Simulation summary

Within optB88-vdW, Ca incorporated on the Zr sublattice (15-fold site) in D88 Zr5Si3 (on 1 of 20 sublattice sites) (remark: doubtful: it includes the strain energy of another functional's geometry) is found to have a substitution energy of 1.0 eV. Within r2SCAN, P incorporated on the As sublattice in As2 Fe4 Y1 (P42/mnm) (on 1 of 8 sublattice sites) is found to have a lattice constant a of 7.538 Å, a lattice constant c of 3.708 Å, a mean distance from the doped site to its 6 nearest neighbours of 2.356 Å and a change in volume per atom of -1.003 %. Cl incorporated on the S sublattice (site 4 of 4) in In5 Rb1 S8 (C2/m) (on 1 of 16 sublattice sites) was studied in MACE-MPA-0 (machine-learned potential), where its substitution energy equals -0.8 eV. Br substituting for B (5-fold site) in MgB4 (Pnma) (1 in 32) was studied in GW (G0W0 from r2SCAN), where its computed widest gap near the Fermi level equals 1.053 eV and its computed gap between filled and empty levels equals 1.053 eV.